DFT results

At the HSE06 hybrid DFT level, an H interstitial near the interface of pseudomorphic Al0.5Ga0.5N with GaN(0001) (6.3 Å into the Al0.5Ga0.5N from interface 1, the Ga face, (0001), of GaN against Al0.5Ga0.5N, bonded to 1 Ga + 1 N at charge +1, bonded to 1 Al + 2 Ga at charge -1) (remark: one site in one model; a metastable level; the H stays a proton, with its electrons on the stack's own atoms; its depth differs with its charge; this method missed its lab check; includes rebonding) shows a vertical charge transition level above the GaN VBM (charge -1 → 0) of 0.97 eV, a structural relaxation energy after vertical charging, q = -1 to q = 0 of 1.03 eV and a mass-weighted distortion ΔQ (0/-1) of 5.4 amu^½ Å.